crystal  symmetry  case  expt.  theory  remark  result
Fe  Fm-3m, No. 225  substitutional vanadium atom, 1 out of 27  -  PBEsol  doubtful  a-axis lattice constant 3.441 Å; mean dopant–neighbour distance over the 12 closest atoms 2.460 Å; atomic volume change ΔΩ/Ω_0 3.213 %
Mn1 Se1  Amm2, No. 38  point defect Sb_Se (5-fold site), 1 out of 12  undoped Mn1 Se1 (NaCl type, Fm-3m): band gap = 2.5 eV  HSE06  -  theoretical maximum bandgap in the neighbourhood of the Fermi energy 1.086 eV; theoretical electronic gap between occupied and empty levels 0.426 eV; net magnetic moment of the simulation cell (spin only) 1 μB; maximum atom-resolved spin moment 4.430 μB
C1 Mg1 N2  R-3m, No. 166  point defect W_Mg, 1 out of 13  -  OFR2  -  net magnetic moment of the simulation cell (spin only) 1.998 μB; maximum atom-resolved spin moment 1.558 μB
Hf1 N2 O1 Ti1  I4mm, No. 107  vanadium-on-Ti substitution, 1 out of 5  -  PBEsol  doubtful: the moment doesn't fit the electron count, so bands are partly filled on this k-mesh  net magnetic moment of the simulation cell (spin only) 0.777 μB; maximum atom-resolved spin moment 0.567 μB